Simulation summary

crystal & space group & functional & remark & E_mix (ref. WMo3Se8 and WHf3Se8, both Pmm2) [meV atom⁻¹] \\
\hline
tungsten hafnium molybdenum selenide WHfMo2Se8 & Pmm2 & SCAN & doubtful: it includes the strain energy of another functional's geometry & 46.46 \\
tungsten hafnium molybdenum selenide WHf2MoSe8 & Pmm2 & MACE-MPA-0 (machine-learned potential) & doubtful: it includes the strain energy of another functional's geometry & 28.88 \\